Simulation summary

Calculations on CaPt2Zn4 (P4_2/mnm) with r²SCAN yield a shear modulus of elasticity of 29 GPa and a Young's modulus of 79 GPa.

With rev-vdW-DF2, we obtain for Ba5YO6 (C2/m) a total magnetic moment per atom of 0.00 μ_B/atom.

Calculations on Li2MgCdP2 (I-42d) with HSE yield a calculated energy band gap of 2.07 eV.

With r²SCAN, we obtain for Sc5Mo2 (I4/mmm) a mass per unit volume of 4.51 g/cc, an energy relative to the most stable decomposition products of 50 meV per atom, an atomization energy per atom of 4.43 eV/atom and a D(E_F) of 0.69 per eV per atom.

With derived from displacements and Berry phases for the dielectric response (r2SCAN+U), we obtain for SrFeSbO5 (Pbam) a lowest IR-active phonon frequency of 88 1/cm.

With r²SCAN, we obtain for Y4Ni2GaGe4 (C2/m) a bulk modulus B_0 of 96 GPa.

Calculations on LuAM (LuAM) with r²SCAN yield an energy of the next band above the CBM at the same k-point, relative to the CBM of 1.32 eV, a smallest separation ΔE_min to the next band for near-edge hole states of 0.00 eV, a hole effective mass in the lightest direction of 6.35 mₑ, a highest hole effective mass in any crystal direction of 20.6 mₑ, a splitting between the spin-up and spin-down valence band maxima of 0.00 eV and a VB1–VB2 splitting at the VBM of 0.02 eV.

With r2SCAN+rVV10, we obtain for CdGa2SnAs4 (I-42m) a bulk modulus B_0 of 65 GPa.

With r2SCAN+rVV10, we obtain for Bi2GeSe4 (R3m) a volume of 27.3 Å³ per atom.

Calculations on SrSn3Te4 (Pm) with r2SCAN+rVV10 yield a total magnetic moment per atom of 0.00 μ_B/atom.

With r²SCAN, we obtain for Ni3RhGa4 (P4/mmm) a mass per unit volume of 9.39 g/cc, an energy relative to the most stable decomposition products of 47 meV per atom, an atomization energy per atom of 4.27 eV/atom and a D(E_F) of 0.36 per eV per atom.

With r²SCAN, we obtain for Ba2EuCu3O7 (Pmmm) a total magnetic moment per atom of 0.00 μ_B/atom.